| crystal | space group | theory | remark | result |
|---|---|---|---|---|
| BiPr2O2 | I4/mmm | DFT (r2SCAN) | - | enthalpy of formation -2.8 eV atom⁻¹ |
| Sr3MgO | Pm-3m | DFT (r2SCAN) | - | enthalpy of formation -1.2 eV atom⁻¹ |
| cubic TaC(100)/cubic CuBr(110) interface | - | r2SCAN+rVV10 with HSE06 band edges | this method failed a lab check: a barrier's change between two metals on one substrate | electron injection barrier 0.803 eV; hole injection barrier 1.38 eV |
| UNaN2 | R-3m | DFT (r2SCAN) | - | volume 15 A^3/atom |